Calculated properties

- La2Au4ZnGa3 in C222, zirconium-for-lanthanum substitution, sublattice concentration 1/6: SG4 (remark: doubtful: it includes the strain energy of another functional's geometry) substitution energy E_sub 1.89 eV
- AgCuO2 in P63/mmc, neutral oxygen vacancy defect, 32-atom simulation cell, with respect to the elemental phases: HSE06 (remark: doubtful: it includes the strain energy of another functional's geometry) ΔEf 1.08 eV